Computed values

At the r2SCAN+rVV10 level, ZrO2 in the tetragonal P42/nmc phase with 6.25% magnesium and 12.5% tantalum substitution on the cation sublattice (stress-free, one quasi-random Zr26Ta4Mg2O64 cell) shows a CN_eff(O) of 3.1 and a mean bond length around O of 2.119 Å.
At the r2SCAN+rVV10 level, monoclinic (P21/c) HfO2 with Mg on 6.25% of the cation sites and W on 6.25% of the cation sites (stress-free, one quasi-random Hf28Mg2W2O64 cell) shows a CN_eff(O) of 3.3 and a mean bond length around O of 2.108 Å.
At the r2SCAN+rVV10 level, the antipolar Pbca phase of Hf0.5Zr0.5O2 with Mg substituted on 3.12% of the cation sites and 1.56% of the O sites vacant for charge compensation (clamped to the polar phase's (001) plane at +3% biaxial strain, in its own lowest orientation, one quasi-random Zr16Hf15MgO63 cell) shows a CN_eff(O) of 3.4 and a mean bond length around O of 2.154 Å.
According to r2SCAN+rVV10, cation-anion co-doped m-Hf0.5Zr0.5O2 (P21/c), Y on 6.25% of cation sites, H on 3.12% of anion sites (stress-free, one quasi-random Hf15Zr15Y2O62H2 cell) has a CN_eff(O) of 3.4, a mean bond length around O of 2.138 Å, a CN_eff(H) of 2.9 and a mean bond length around H of 2.127 Å.
According to r2SCAN+rVV10, antipolar orthorhombic HfO2 (Pbca) with 12.5 cat.% La, 6.25 cat.% Si and charge-compensating oxygen vacancies (3.12% of O sites) (stress-free, one quasi-random Hf26La4Si2O62 cell) has a CN_eff(O) of 2.9 and a mean bond length around O of 2.081 Å.
According to r2SCAN+rVV10, (Zn, O)-codoped rock-salt AlN with 4.17% of the cations replaced by Zn and 4.17% of the anions by O (stress-free, one quasi-random Al46Zn2N46O2 cell) has a CN_eff(O) of 5.6 and a mean bond length around O of 2.063 Å.
At the r2SCAN+rVV10 level, the antipolar Pbca phase of Hf0.5Zr0.5O2 with Be substituted on 3.12% of the cation sites and 1.56% of the O sites vacant for charge compensation (clamped to the polar phase's (111) plane at +2% biaxial strain, in its own lowest orientation, one quasi-random Zr16Hf15BeO63 cell) shows a CN_eff(O) of 3.3 and a mean bond length around O of 2.122 Å.
At the r2SCAN+rVV10 level, Si-doped rocksalt Zn0.67Mg0.33O with Si on 2.08% of cation sites and charge-compensating cation vacancies on 2.08% (stress-free, one quasi-random Zn30Mg16SiO48 cell) shows a CN_eff(O) of 5.7 and a mean bond length around O of 2.099 Å.
At the r2SCAN+rVV10 level, polar Pca2₁ ZrO2 with cation-site fractions of 6.25% Ba and 12.5% Ta (stress-free, one quasi-random Zr26Ta4Ba2O64 cell) shows a CN_eff(O) of 3.2 and a mean bond length around O of 2.130 Å.
According to r2SCAN+rVV10, rock-salt ZnO co-doped with 16.7 at.% Na and 16.7 at.% In (cation basis) (stress-free, one quasi-random Zn32Na8In8O48 cell) has a CN_eff(O) of 5.7 and a mean bond length around O of 2.163 Å.